Computed values

| Crystal | Case | Theory | Remark | Result |
|---|---|---|---|---|
| polar orthorhombic (Pca21) HfO2 with Lu on 6.25% of the cation sites and compensating vacancies on 1.56% of the O sites | (111) film at -2% biaxial strain, one quasi-random Hf30Lu2O63 cell | r²SCAN+rVV10 | - | volume per cation site 32.63 Å³; mean polar displacement of the anions from their fluorite sites 0.283 Å; mean in-plane stress (positive if tensile) -8.4 GPa |
| zinc blende AlN with Sr on 16.7% of the cation sites and Ti on 16.7% of the cation sites | stress-free, one quasi-random Al32Sr8Ti8N48 cell | r²SCAN+rVV10 | - | volume per cation site 24.12 Å³ |
| beryllium- and zirconium-codoped wurtzite GaN, with 4.17% and 4.17% of cation sites occupied, respectively | stress-free, one quasi-random Ga44Be2Zr2N48 cell | r²SCAN+rVV10 | - | volume per cation site 22.64 Å³; c/a ratio 1.623; mean internal parameter u 0.3774 |
| erbium-doped Hf0.5Zr0.5O2 in the polar Pca2_1 phase, Er on 6.25% of cation sites with compensating V_O on 1.56% of O sites | (111) film at +2% biaxial strain, one quasi-random Hf15Zr15Er2O63 cell, uniform polarization reversal through the tetragonal structure | r²SCAN+rVV10 | 4f levels left out | volume per cation site (at the transition state) 34.30 Å³; calculated band gap (at the transition state) 4.1 eV |
| rock salt Al0.67Sc0.33N with As on 2.08% of the anion sites | stress-free, one quasi-random Al32Sc16N47As cell | r²SCAN+rVV10 | - | volume per cation site 19.13 Å³ |
| polar orthorhombic (Pca21) ZrO2 with Be on 3.12% of the cation sites and compensating vacancies on 1.56% of the O sites | (001) film at 0% biaxial strain, one quasi-random Zr31BeO63 cell, uniform polarization reversal through the tetragonal structure | r²SCAN+rVV10 | - | volume per cation site (at the transition state) 34.04 Å³; calculated band gap (at the transition state) 4.4 eV |
| Pca2₁ Hf0.5Zr0.5O2 with Ga on 3.12% and P on 3.12% of the cation sites | stress-free, one quasi-random Hf15Zr15GaPO64 cell, uniform polarization reversal with the polar and spacer layers swapping roles | r²SCAN+rVV10 | another path to the same state is lower | volume per cation site (at the transition state) 35.09 Å³; calculated band gap (at the transition state) 4.8 eV |
| non-polar orthorhombic (Pbcn) HfO2 with La on 6.25% of the cation sites and Nb on 6.25% of the cation sites | clamped to the polar phase's (001) plane at 0% biaxial strain, in its own lowest orientation, one quasi-random Hf28La2Nb2O64 cell | r²SCAN+rVV10 | - | volume per cation site 37.22 Å³; mean in-plane stress (positive if tensile) 5.1 GPa |
| Zn-doped wurtzite BeO with Zn on 50% of cation sites | stress-free, one quasi-random Be24Zn24O48 cell, uniform polarization reversal through the layered hexagonal structure | r²SCAN+rVV10 | - | volume per cation site (at the transition state) 18.99 Å³; c/a ratio (at the transition state) 1.579; calculated band gap (at the transition state) 2.8 eV |
| yttrium-doped HfO2 in the polar Pca2_1 phase, Y on 6.25% of cation sites with compensating V_O on 1.56% of O sites | (111) film at -3% biaxial strain, one quasi-random Hf30Y2O63 cell, lowest unconstrained path found for polarization reversal in 32 formula units | r²SCAN+rVV10 | the saddle is unconfirmed | volume per cation site (at the transition state) 32.78 Å³; calculated band gap (at the transition state) 4.5 eV |
| rs-GaN with 12.5 cation% Be and 12.5 cation% Ge | stress-free, one quasi-random Ga36Be6Ge6N48 cell | r²SCAN+rVV10 | - | volume per cation site 18.50 Å³ |
| Mg-doped rocksalt ZnS with 16.7% of the cation sites substituted | stress-free, one quasi-random Zn40Mg8S48 cell | r²SCAN+rVV10 | - | volume per cation site 32.71 Å³ |
| Pca2₁ HfO2 with Ba on 3.12% and W on 3.12% of the cation sites | stress-free, one quasi-random Hf30BaWO64 cell, lowest unconstrained path found for polarization reversal in 32 formula units | r²SCAN+rVV10 | - | volume per cation site (at the transition state) 33.77 Å³; calculated band gap (at the transition state) 3.2 eV |